Computed values

[HSE06 hybrid DFT] Ba2Te7O16 in C2, monoclinic: computed Eg (with SOC) = 4.09 eV, energy above the lowest-energy combination of other phases = 48 meV per atom
[HSE06 hybrid DFT] Mg30CdZnO32 in P4/mmm, tetragonal: computed Eg (with SOC) = 5.73 eV
[r2SCAN's bands with HSE06's correction to the gap (with spin-orbit coupling)] AgAs2 in P21/c, monoclinic, temperature: 600, carriers: electrons, doping: 19: computed Eg (with SOC) = 0.94 eV